First-principles data

| Crystal | Symmetry | Theory | Result |
|---|---|---|---|
| LaAg₂Zn₂ | No. 139 | r2SCAN | unscreened Drude plasma energy 5.26 eV; lowest unscreened intraband plasma energy over electric-field directions 4.03 eV; lowest plasmon excitation energy 10.96 eV; localized surface plasmon resonance quality factor −ε1/ε2 at 633 nm 0.76; absorptance averaged over the solar spectrum in the opaque limit 28 %; T_lum (film thickness 10 nm) 32 % |
| BaRh₂B₂ | No. 70 | r2SCAN | mean Bader effective charge QB of Ba 1.29 e; mean Bader effective charge QB of Rh -0.49 e; mean Bader effective charge QB of B -0.15 e |